DFT results

We ran hybrid DFT (HSE06) on Fe2PtPd (space group No. 123) (+1.6% (001) biaxial strain) and found that its calculated E_g is 0.00 eV.
When In5NSb4 (space group I-4) is calculated with hybrid DFT (HSE06), the calculated E_g is 0.00 eV.